(111) facet of BaF2, reaction Ba(HCOO)* + F* + HCOOH(g) → Ba(HCOO)2* + HF(g) at a top Ba atom (originally bonded to 7 F), 1.48 nm² cell / rev-vdW-DF2//r²SCAN+rVV10 (remark: not checked against measurements) / ΔE_uptake of the ligand: 0.19 eV
(111)-oriented bixbyite Y2O3 with a clean surface, reaction YCl3(N2H4)* + 3 H* (on O) → Y vacancy holding 3 H + YCl3(N2H4)(g) at a top Y atom (originally bonded to 5 O), 1.94 nm² cell / r²SCAN+rVV10 (remark: not checked against measurements; a state may be metastable) / energy required for desorption of the etch product: 6.90 eV
Ir(111), with a quarter layer of O in fcc hollows (2×2), Br atom (bonded to Si, and to Ir of the surface; one of 3 alike) of intact adsorbed SiBr4, coverage 0.98 per nm² / r²SCAN on r²SCAN+rVV10 geometries (remark: at best metastable, as a reacted form is lower) / Bader charge on Br in the ground state: -0.37 e / Bader charge of Br with the core hole (hole charge included): 0.07 e / change in adsorbate Bader electron population from the ground state to the core-hole state (overestimates electron transfer): 0.71 / initial-state ΔBE(Br 3d5/2) range across like atoms (max − min): 0.11 eV
NbAl3 (I4/mmm, tetragonal), Ga incorporated on the Nb sublattice (Ga_Nb) / RPBE on r²SCAN geometries (remark: not checked against measurements) / heat of solution of gallium (references: bulk Ga and bulk Nb): 3.23 eV
β-Si3N4(0001) slab capped with 6.0 OH/nm² and 6.0 NH/nm², etch step (*N)2(*NH)SiF + HCl(g) → (*N)2SiClF···*NH2 (HCl adding across the Si-N back bond (to *NH)), 1.50 nm² cell / HSE06-D3(BJ)//r²SCAN+rVV10 with a CCSD(T) cluster correction (remark: not checked against measurements; the surface is metastable, as it has a lower form) / pre-reaction adsorption energy (negative = favorable): -0.35 eV
Ga2O3 in the amorphous state, Ga atom (bonded to 4 O; to 5 O without the defect; 2.38 Å from the defect) at an O vacancy (charge +2; the missing O was bonded to 3 Ga; nearest metals Ga at 1.9 Å, Ga at 2.1 Å, Ga at 2.4 Å, Ga at 3.5 Å and Ga at 3.5 Å) / DFT-r2SCAN (remark: not checked against measurements; a learned potential made the glass; without the cell's charged background, about 0.2 eV higher per unit of positive charge; with the core hole its sign may differ) / ΔEB(Ga 1s, initial state) with respect to the pristine-film Ga average: 0.23 eV / initial-state ΔBE(Ga 1s) vs. the same atom without the defect: 0.65 eV
loss of one H atom from adsorbed CH3OH to the Ru(10-15) surface, leaving CH2OH* and H*, at a C2H5 precoverage of 5.9 per nm², 1.35 nm² cell / harmonic transition-state theory on optB88-vdW//rev-vdW-DF2 (remark: the same calculation in rev-vdW-DF2 missed its lab check on clean surfaces' barriers; the layer rearranges into a higher form than its reference, and a lower one may exist; the layer rearranges into a lower form than its reference; the layer has a lower arrangement that the search missed; the barrier may be too high, as the path starts above the reactants' lowest state; the search may have missed a lower arrangement of the layer) / log10 of the backward rate constant in site⁻¹ s⁻¹ at 300 °C and unit coverages: 4.0
GeSe2 in the amorphous state, reaction Ge-Se + NH3 → Ge-NH2 + H-Se of one molecule with one Ge-Se bond, at one 2.37 Å bond picked for a low transition state, with the attacked Ge bonded to 4 Se, and the leaving Se to 2 Ge at an angle of 101° to the bond / r²SCAN+rVV10 (remark: not checked against measurements; a learned potential made the glass) / energy of the molecular precursor state relative to the gas-phase molecule plus the empty glass: -0.42 eV
amorphous In-Ga-Zn oxide (In:Ga:Zn = 3:2:1), O atom (neighbours Ga at 1.85 Å (which has 4 O), Zn at 1.86 Å (4 O), In at 2.06 Å (5 O); 2.32 Å from the defect) at an O vacancy (charge +2; the missing O was bonded to 1 In, 2 Ga and 1 Zn; nearest metals In at 2.3 Å, Zn at 2.4 Å, Ga at 2.6 Å, Ga at 2.7 Å and Ga at 3.1 Å), 1 eV broadening, energy scale calibrated to ZnO's measured peak / LAK with a full core hole on r²SCAN geometries (remark: not checked against measurements; a learned potential made the glass) / O K-edge absorption cross section at the 1st of 2 peaks: 0.96 Mb / σ_abs at O K-edge peak 2 of 2: 0.95 Mb
hydroxylated α-Al2O3(0001) (15.3 bridging OH/nm²), Al atom (in C4H10AlO; bonded to O and C, and to 2 O of the surface) of the adsorbed product of the step O-AlEt2* + H2O2 → O-AlEt(OEt)* + H2O (earlier: AlEt3 monomer binds at O-H and loses Et as C2H6), coverage 0.73 per nm² / r²SCAN+rVV10 (remark: the product may have lower forms) / bond length d(Al-O): 1.76 Å / bond length d(Al-C): 1.98 Å / shortest adsorbate–surface Al–O distance: 1.77 Å / largest Al(adsorbate)–O(surface) bond distance: 1.86 Å / Δz above the uppermost heavy atom of the adsorbate-free surface: 1.4 Å
rhombohedral Bi2Te3 (R-3m, rhombohedral), Mn incorporated on the Bi sublattice (Mn_Bi) / r²SCAN+rVV10 / Bader charge of the Mn atom in charge state 0: 0.98 e / Bader charge of the Mn atom in charge state -1: 1.00 e
gas-phase reaction W(CO)5(NH3) → W(CO)5 + NH3 / a collision-limit estimate on CCSD(T)//PBE0-D3(BJ) (remark: not checked against measurements) / common logarithm of an upper bound on the high-pressure-limit rate constant in s⁻¹ at 200 °C: 1.9 / common logarithm of an upper bound on the high-pressure-limit rate constant in s⁻¹ at 300 °C: 4.6 / common logarithm of an upper bound on the high-pressure-limit rate constant in s⁻¹ at 400 °C: 6.4
TaN (P-6m2), Ar trapped at a vacancy of N, Ar next to 6 Ta and 8 N / RPBE on rescaled r²SCAN geometries (remark: not checked against measurements; the small cell strains the interstitial, raising its energy; a lower, broken-up form of the interstitial isn't counted) / Eb of interstitial Ar to the vacancy (no ZPE, Eb > 0 for attraction): 7.02 eV / Eb(Ar–vacancy) for interstitial Ar (positive = bound, incl. r²SCAN ZPE): 7.02 eV
amorphous In-Ga-Zn oxide (In:Ga:Zn = 10:1:1), O atom (neighbours In at 2.16 Å (which has 5 O), In at 2.18 Å (5 O), Zn at 2.22 Å (5 O), In at 2.29 Å (6 O); 2.15 Å from the defect) at an O vacancy (charge +2; the missing O was bonded to 2 In and 1 Zn; nearest metals Zn at 1.7 Å, In at 2.5 Å, In at 2.6 Å, In at 3.4 Å and In at 3.5 Å) / HSE06 on r²SCAN geometries (remark: such values missed their lab check; a learned potential made the glass) / oxygen-17 quadrupolar coupling C_Q: -3.01 MHz / EFG asymmetry parameter η: 0.45
wurtzite GaN (P63mc), Mn on Ga's site next to interstitial N, charge 0, spin 5/2, about C1 symmetry, nucleus: N with 1 N at 1.30 Å, 1 Ga at 1.85 Å and 1 Mn at 1.89 Å, part of the defect, 1.89 Å from the atom with the most spin / DFT-HSE06 (remark: a state with opposed spins is lower; not HSE06's ground state) / atomic p spin population ρp (PAW sphere): 0.333 electrons
otherwise H-covered InN(0001), reaction C2H5* → H* + C2H4(g) (β-hydride elimination; the group's β H atom goes to the In atom that bore the alkyl) at two neighbouring top atoms (In-C2H5 and In-H), H on three top atoms in four, 1.30 nm² cell / HSE06-D3(BJ)//r²SCAN+rVV10 (remark: not checked against measurements) / highest minimum-to-saddle barrier: 1.18 eV / backward barrier from an intermediate: 1.10 eV / overall energy barrier including desorption (largest rise from any state to a later one): 1.65 eV